First-principles data

With GGA-PBEsol, we obtain for PtNi4Cu4 (100) (space group I4/mmm, No. 139) (3.8 Å film) a calculated energy gap of 0.00 eV.